DFT results

Q: What does r²SCAN give for tetragonal Ti$_2$WZn (space group P4/mmm)?
A: The g(E$_F$) is 0.83 per eV per atom.

Task: estimate the r²SCAN result for monoclinic AgZn$_2$ (space group Cm).
Answer: g(E$_F$) 0.23 per eV per atom

Q: What does r²SCAN give for tetragonal Cu$_4$Ni$_4$Rh (space group I4/mmm)?
A: The g(E$_F$) is 0.99 per eV per atom.

Q: What does r²SCAN give for Pd8Ge2Se (space group C2/m)?
A: The g(E$_F$) is 0.33 per eV per atom.

Task: estimate the r²SCAN result for monoclinic CrHfSb$_4$ (space group Cm).
Answer: g(E$_F$) 0.48 per eV per atom

Q: What does r²SCAN give for UIrSi (space group Pnma)?
A: The g(E$_F$) is 0.45 per eV per atom.

Task: estimate the r²SCAN result for orthorhombic La$_3$NRu (space group Pnma).
Answer: g(E$_F$) 0.54 per eV per atom

Task: estimate the r2SCAN+rVV10 result for Y6GaTe3Se2 (space group C2/m).
Answer: g(E$_F$) 0.39 per eV per atom

Task: estimate the r2SCAN+rVV10 result for rhombohedral Ba$_8$CuPt$_3$ (space group R$\bar{3}$m).
Answer: g(E$_F$) 0.69 per eV per atom

Q: What does r²SCAN give for monoclinic As$_4$HfMgSc$_2$ (space group P2/m)?
A: The g(E$_F$) is 0.12 per eV per atom.

Q: What does r²SCAN give for tetragonal CFeNi$_2$Sc (space group P4/mmm)?
A: The g(E$_F$) is 0.51 per eV per atom.

Task: estimate the r²SCAN result for orthorhombic Mo$_6$NbV$_5$ (space group Immm).
Answer: g(E$_F$) 0.62 per eV per atom

Task: estimate the r²SCAN result for monoclinic Ni$_5$Pd$_7$ (space group C2/m).
Answer: g(E$_F$) 0.79 per eV per atom

Task: estimate the r²SCAN result for orthorhombic Al$_5$Au$_3$Y$_2$ (space group Ibam).
Answer: g(E$_F$) 0.36 per eV per atom

Q: What does r²SCAN give for SrPtAuAl2 (space group P4/nmm)?
A: The g(E$_F$) is 0.51 per eV per atom.

Task: estimate the r²SCAN result for cubic S$_3$Sc$_4$Se (space group Pm$\bar{3}$m).
Answer: g(E$_F$) 0.54 per eV per atom

Task: estimate the r²SCAN result for rhombohedral Mg$_2$Pt$_3$Sb (space group R$\bar{3}$m).
Answer: g(E$_F$) 0.37 per eV per atom

Q: What does r²SCAN give for monoclinic Ca$_3$N$_6$NpPu$_2$ (space group C2/m)?
A: The g(E$_F$) is 0.10 per eV per atom.

Q: What does r2SCAN+rVV10 give for rhombohedral Br$_2$SeY$_2$ (space group R$\bar{3}$m)?
A: The g(E$_F$) is 0.38 per eV per atom.

Q: What does r²SCAN give for monoclinic GePtSiY$_2$ (space group C2/m)?
A: The g(E$_F$) is 0.54 per eV per atom.

Q: What does r²SCAN give for MgCu5Al7 (space group Imm2)?
A: The g(E$_F$) is 0.25 per eV per atom.

Task: estimate the r2SCAN+rVV10 result for tetragonal Bi$_9$La$_2$Sr (space group P4/mmm).
Answer: g(E$_F$) 0.55 per eV per atom

Q: What does r²SCAN give for Mg2IrPt (space group P4/mmm)?
A: The g(E$_F$) is 0.34 per eV per atom.

Task: estimate the r²SCAN result for hexagonal Ag$_6$LaSr$_2$ (space group P6/mmm).
Answer: g(E$_F$) 0.49 per eV per atom

Q: What does r²SCAN give for monoclinic Ca$_3$Ga$_4$Ge$_2$ (space group C2/m)?
A: The g(E$_F$) is 0.24 per eV per atom.

Q: What does r²SCAN give for orthorhombic Mg$_9$Sr$_3$Zn$_2$ (space group Immm)?
A: The g(E$_F$) is 0.55 per eV per atom.

Task: estimate the r2SCAN+U result for Cu3ZnCo4O12 (space group Im-3).
Answer: g(E$_F$) 0.33 per eV per atom

Q: What does r2SCAN+rVV10 give for Tl3Sr2CeSe6 (space group C2/m)?
A: The g(E$_F$) is 0.58 per eV per atom.

Q: What does r²SCAN give for cubic Al$_{12}$Y$_{17}$ (space group I$\bar{4}$3m)?
A: The g(E$_F$) is 0.52 per eV per atom.

Q: What does r²SCAN give for rhombohedral Ag$_2$Ca$_4$Ga (space group R$\bar{3}$m)?
A: The g(E$_F$) is 0.58 per eV per atom.

Q: What does r²SCAN give for La2NiCu3Sn4 (space group P-4m2)?
A: The g(E$_F$) is 0.46 per eV per atom.

Q: What does r²SCAN give for monoclinic Ag$_6$Au$_5$Ga (space group C2/m)?
A: The g(E$_F$) is 0.27 per eV per atom.